Computed values

* outward diffusive transport of H at the mixed Al–Ir termination of IrAl(110), 9.8 H/nm² adlayer (5 per cell), initial state: weakest-bound atom at its most stable site up to 2.15 Å deep, final state: at its most stable surface site, others adsorbed throughout: RPBE on rescaled rev-vdW-DF2 geometries (remark: not checked against measurements; the saddle leads to a state with another adatom moved; not the effective barrier, as the route passes a lower minimum that would trap the atom) energy of the saddle point relative to the starting site, without zero-point energy 0.12 eV
* O out-diffusion at the Cu(100) surface, 5.1 oxygen adatoms per square nanometer (3 per cell), all left on the surface but the most weakly bound, which reaches its best buried site no deeper than 2.15 Å from its best site 2.15 to 4.3 Å down: BEEF-vdW on rescaled rev-vdW-DF2 geometries (remark: not checked against measurements; not the effective barrier, as the route passes a lower minimum that would trap the atom) energy of the saddle point relative to the starting site, without zero-point energy 0.24 eV
* inward diffusion of O on Ru/Si-terminated RuSi (110) (CsCl type), O_ads → O_sub for the weakest-bound of 7 adatoms per cell (9.6 atoms nm⁻²), minimum-energy sites, subsurface site taken within the first 2.15 Å, coadsorbates staying on the surface: BEEF-vdW on rescaled rev-vdW-DF2 geometries (remark: not checked against measurements; the layer reconstructs the surface, and other reconstructions may be lower; metastable, as a structure with another adatom moved lies lower; a whole plane shifted sideways, so it may depend on the slab's size; the saddle leads to a state with another adatom moved; not the effective barrier, as the route passes a lower minimum that would trap the atom) energy of the saddle point relative to the starting site, without zero-point energy 0.90 eV
* outward H diffusion at the Si-terminated h-MoSi2(10-11) surface, 1.4 H nm⁻², initial state: lowest-energy site 2.15–4.3 Å deep, final state: lowest-energy site ≤ 2.15 Å deep: BEEF-vdW on rescaled rev-vdW-DF2 geometries (remark: not checked against measurements; not the effective barrier, as the route passes a lower minimum that would trap the atom) energy of the saddle point relative to the starting site, without zero-point energy 0.11 eV
* outward diffusion of O at the Al/Ni-terminated NiAl(110) surface, the most weakly bound atom of an adsorbed layer of 5.7 O atoms/nm² (4 per cell), with the others left on the surface, from its most stable site up to 2.15 Å deep to that on the surface: BEEF-vdW on rescaled rev-vdW-DF2 geometries (remark: not checked against measurements; the saddle leads to a state with another adatom moved; not the effective barrier, as the route passes a lower minimum that would trap the atom) energy of the saddle point relative to the starting site, without zero-point energy 0.39 eV
* outward diffusive transport of P at the mixed Si–Ti termination of TiSi(210), axes b < c < a, 1.0 P atoms/nm², from its most stable site 2.15 to 4.3 Å deep to that up to 2.15 Å deep: rev-vdW-DF2 (remark: not checked against measurements; metastable, as a structure with a displaced host atom lies over 1 eV lower; the saddle leads to a state with a displaced host atom; not the effective barrier, as the route passes a lower minimum that would trap the atom) energy of the saddle point relative to the starting site, without zero-point energy 0.78 eV